pristine Ru(0001), surface Ru atom (bonded to 9 Ru, and to 2 C and Cr of the adsorbate; 0.1 Å above the adsorbate-free surface's top heavy atom; one of 2 alike) beside reacted Cr(CO)6 (split into C4CrO4 (on Ru) and 2 × CO (on Ru)), coverage 0.99 per nm² / r2SCAN+rVV10 (remark: other products may be lower) / minimum Ru–Ru bond length: 2.64 angstrom / longest Ru–Ru bond length: 2.79 angstrom / minimum Ru–C bond distance to the adsorbed species: 2.08 angstrom / d<sub>max</sub>(Ru–C) to the adsorbate: 2.28 angstrom / r(Ru_surf–Cr_ads): 2.72 angstrom